First-principles data

| Compound | Symmetry | Case | Method | Remark | Result |
|---|---|---|---|---|---|
| Sn2VTe4 | #2 | - | DFT (r2SCAN) | - | volume 30 Å³/atom |
| GdCdGa | #194 | - | SevenNet-l3i5 (machine-learned potential) | - | shear modulus (Hill average) 27.55 GPa; Young's modulus (Hill average) 71.97 GPa; elastic constant C11 122.5 GPa; elastic constant C12 59.81 GPa; elastic constant C13 43.84 GPa; elastic constant C33 61.61 GPa |
| Fe3Pt2Pd5 | #123 | - | DFT (PBEsol) | doubtful | density of states within about 0.2 eV of the Fermi level 0.892 states/eV per atom; magnetocrystalline anisotropy (positive for an easy axis) -0.086 meV/atom; magnetocrystalline anisotropy per volume (positive for an easy axis) -0.998 MJ/m³ |
| Cr2Fe | #63 | - | LDA (VWN) | - | magnetic moment 0.5 μB/atom |
| ZnNi2Br6 | #162 | at the lattice parameters of CdNi2Br6 | hybrid DFT (HSE06) | doubtful | hole mass (harmonic mean over directions) 1.113 m_e |
| Zr6CrSb2 | #189 | - | DFT (PBEsol) | - | volume 21 Å³/atom |
| SmHfSi | I4/mmm | - | DFT (PBEsol) | - | magnetic moment 2.1 μB/atom |
| CaFeOTe | #11 | +2% isotropic strain within the (001) plane | TASK | - | largest spin moment on one atom 3.569 μB |
| ScSi2 | #139 | - | DFT (r2SCAN) | - | formation energy -0.2 eV/atom |
| CdGaAsSe | #160 | - | DFT (r2SCAN) | - | bulk modulus 60 GPa |
| MgCdBeSnS4 | #82 | - | DFT (r2SCAN) | - | formation energy -0.9 eV/atom |
| ordered CaCuCrTe0.5S2.5 | #6 | - | WC | - | magnetic moment 0.5 μB/atom |